Computed values

r2SCAN + spin-orbit coupling run on lacroixite (NaAl(PO4)F) finished: spin splitting ΔE_VB = 0.00 meV, linear spin-splitting coefficient for holes = 0.00 eV Å, spin splitting of the conduction band = 0.00 meV, coefficient α of the linear-in-k spin splitting in the conduction band = 0.00 eV Å
r2SCAN + spin-orbit coupling run on GaSF in Pnnm finished: spin splitting ΔE_VB = 0.00 meV, linear spin-splitting coefficient for holes = 0.00 eV Å, spin splitting of the conduction band = 0.00 meV, coefficient α of the linear-in-k spin splitting in the conduction band = 0.00 eV Å
r2SCAN + spin-orbit coupling run on C11H21AlO6 in P-1 finished: spin splitting ΔE_VB = 0.00 meV, linear spin-splitting coefficient for holes = 0.00 eV Å, spin splitting of the conduction band = 0.00 meV, coefficient α of the linear-in-k spin splitting in the conduction band = 0.00 eV Å
r2SCAN + spin-orbit coupling run on C4H11N9O8 in P-1 finished: spin splitting ΔE_VB = 0.00 meV, linear spin-splitting coefficient for holes = 0.00 eV Å, spin splitting of the conduction band = 0.00 meV, coefficient α of the linear-in-k spin splitting in the conduction band = 0.00 eV Å
r2SCAN + spin-orbit coupling run on Sr3SnCl8 in I4/mmm finished: spin splitting ΔE_VB = 0.00 meV, linear spin-splitting coefficient for holes = 0.00 eV Å, spin splitting of the conduction band = 0.00 meV, coefficient α of the linear-in-k spin splitting in the conduction band = 0.00 eV Å
r2SCAN + spin-orbit coupling run on RbCl3 in Pnma finished: spin splitting ΔE_VB = 0.00 meV, linear spin-splitting coefficient for holes = 0.00 eV Å, spin splitting of the conduction band = 0.00 meV, coefficient α of the linear-in-k spin splitting in the conduction band = 0.00 eV Å
r2SCAN + spin-orbit coupling run on La5O2NS4 in C2/m finished: spin splitting ΔE_VB = 0.00 meV, linear spin-splitting coefficient for holes = 0.00 eV Å, spin splitting of the conduction band = 0.00 meV, coefficient α of the linear-in-k spin splitting in the conduction band = 0.00 eV Å
r2SCAN + spin-orbit coupling run on Zn3BeS4 in R3m finished: spin splitting ΔE_VB = 0.00 meV, spin splitting of the conduction band = 0.00 meV
r2SCAN + spin-orbit coupling run on RbLiTeO4 in I-4 finished: spin splitting ΔE_VB = 0.00 meV, spin splitting of the conduction band = 0.00 meV
r2SCAN + spin-orbit coupling run on CsLiHfSe3 in Cmcm finished: spin splitting ΔE_VB = 0.00 meV, linear spin-splitting coefficient for holes = 0.00 eV Å, spin splitting of the conduction band = 0.00 meV, coefficient α of the linear-in-k spin splitting in the conduction band = 0.00 eV Å
r2SCAN + spin-orbit coupling run on BaAg2SiSe4 in I222 finished: spin splitting ΔE_VB = 0.00 meV, spin splitting of the conduction band = 0.00 meV, coefficient α of the linear-in-k spin splitting in the conduction band = 0.07 eV Å
r2SCAN + spin-orbit coupling run on Ba8As3PCl4 in R-3m finished: spin splitting ΔE_VB = 0.00 meV, linear spin-splitting coefficient for holes = 0.00 eV Å, spin splitting of the conduction band = 0.00 meV, coefficient α of the linear-in-k spin splitting in the conduction band = 0.00 eV Å
r2SCAN + spin-orbit coupling run on Mg(BF4)2 in C2/c finished: spin splitting ΔE_VB = 0.00 meV, linear spin-splitting coefficient for holes = 0.00 eV Å, spin splitting of the conduction band = 0.00 meV, coefficient α of the linear-in-k spin splitting in the conduction band = 0.00 eV Å
r2SCAN + spin-orbit coupling run on C10H10N2O4 in P21/c finished: spin splitting ΔE_VB = 0.00 meV, linear spin-splitting coefficient for holes = 0.00 eV Å, spin splitting of the conduction band = 0.00 meV, coefficient α of the linear-in-k spin splitting in the conduction band = 0.00 eV Å
r2SCAN + spin-orbit coupling run on double perovskite Cs2NaLuCl6 finished: spin splitting ΔE_VB = 0.00 meV, linear spin-splitting coefficient for holes = 0.00 eV Å, Δ_SO (conduction band) = 0.17 eV, spin splitting of the conduction band = 0.00 meV, coefficient α of the linear-in-k spin splitting in the conduction band = 0.00 eV Å
r2SCAN + spin-orbit coupling run on Rb2AlHF4 in P4/mmm finished: spin splitting ΔE_VB = 0.00 meV, linear spin-splitting coefficient for holes = 0.00 eV Å, spin splitting of the conduction band = 0.00 meV, coefficient α of the linear-in-k spin splitting in the conduction band = 0.00 eV Å
r2SCAN + spin-orbit coupling run on CaZn(AsO4)F in C2/c finished: spin splitting ΔE_VB = 0.00 meV, linear spin-splitting coefficient for holes = 0.00 eV Å, spin splitting of the conduction band = 0.00 meV, coefficient α of the linear-in-k spin splitting in the conduction band = 0.00 eV Å
r2SCAN + spin-orbit coupling run on Ra3Sc2UO9 in P-3m1 finished: spin splitting ΔE_VB = 0.00 meV, linear spin-splitting coefficient for holes = 0.00 eV Å, spin splitting of the conduction band = 0.00 meV, coefficient α of the linear-in-k spin splitting in the conduction band = 0.00 eV Å
r2SCAN + spin-orbit coupling run on LiNb3O8 in Cm finished: spin splitting ΔE_VB = 1 meV, spin splitting of the conduction band = 16 meV
r2SCAN + spin-orbit coupling run on CsGaH2 in Pnma finished: spin splitting ΔE_VB = 0.00 meV, linear spin-splitting coefficient for holes = 0.00 eV Å, spin splitting of the conduction band = 0.00 meV, coefficient α of the linear-in-k spin splitting in the conduction band = 0.00 eV Å
r2SCAN + spin-orbit coupling run on Zn7Sb2O12 in C2/c finished: spin splitting ΔE_VB = 0.00 meV, linear spin-splitting coefficient for holes = 0.00 eV Å, spin splitting of the conduction band = 0.00 meV, coefficient α of the linear-in-k spin splitting in the conduction band = 0.00 eV Å
r2SCAN + spin-orbit coupling run on C18H18Cl2N2O2 in P-1 finished: spin splitting ΔE_VB = 0.00 meV, linear spin-splitting coefficient for holes = 0.00 eV Å, spin splitting of the conduction band = 0.00 meV, coefficient α of the linear-in-k spin splitting in the conduction band = 0.00 eV Å
r2SCAN + spin-orbit coupling run on RbNa2AuO2 in Pnnm finished: spin splitting ΔE_VB = 0.00 meV, linear spin-splitting coefficient for holes = 0.00 eV Å, spin splitting of the conduction band = 0.00 meV, coefficient α of the linear-in-k spin splitting in the conduction band = 0.00 eV Å
r2SCAN + spin-orbit coupling run on C26H32N2O8 in P-1 finished: spin splitting ΔE_VB = 0.00 meV, linear spin-splitting coefficient for holes = 0.00 eV Å, spin splitting of the conduction band = 0.00 meV, coefficient α of the linear-in-k spin splitting in the conduction band = 0.00 eV Å
r2SCAN + spin-orbit coupling run on C4H9N9O5 in P-1 finished: spin splitting ΔE_VB = 0.00 meV, linear spin-splitting coefficient for holes = 0.00 eV Å, spin splitting of the conduction band = 0.00 meV, coefficient α of the linear-in-k spin splitting in the conduction band = 0.00 eV Å
r2SCAN + spin-orbit coupling run on BaRhH3 in C2221 finished: spin splitting ΔE_VB = 4 meV, spin splitting of the conduction band = 0.00 meV
r2SCAN + spin-orbit coupling run on ordered Cs0.5Rb1.5O in Pn-3m finished: spin splitting ΔE_VB = 0.00 meV, linear spin-splitting coefficient for holes = 0.00 eV Å, spin splitting of the conduction band = 0.00 meV, coefficient α of the linear-in-k spin splitting in the conduction band = 0.00 eV Å
r2SCAN + spin-orbit coupling run on Pb3MgTa2O9 in P-3m1 finished: spin splitting ΔE_VB = 0.00 meV, linear spin-splitting coefficient for holes = 0.00 eV Å, spin splitting of the conduction band = 0.00 meV, coefficient α of the linear-in-k spin splitting in the conduction band = 0.00 eV Å
r2SCAN + spin-orbit coupling run on RaSb2F12 in C2 finished: spin splitting ΔE_VB = 4 meV, spin splitting of the conduction band = 0.00 meV
r2SCAN + spin-orbit coupling run on K2LaYTe4 in P2/m finished: spin splitting ΔE_VB = 0.00 meV, linear spin-splitting coefficient for holes = 0.00 eV Å, spin splitting of the conduction band = 0.00 meV, coefficient α of the linear-in-k spin splitting in the conduction band = 0.00 eV Å
r2SCAN + spin-orbit coupling run on Mg10Si3O14F4 in Pnnm finished: spin splitting ΔE_VB = 0.00 meV, linear spin-splitting coefficient for holes = 0.00 eV Å, spin splitting of the conduction band = 0.00 meV, coefficient α of the linear-in-k spin splitting in the conduction band = 0.00 eV Å
r2SCAN + spin-orbit coupling run on SiSeBr in P2/m finished: spin splitting ΔE_VB = 0.00 meV, linear spin-splitting coefficient for holes = 0.00 eV Å, spin splitting of the conduction band = 0.00 meV, coefficient α of the linear-in-k spin splitting in the conduction band = 0.00 eV Å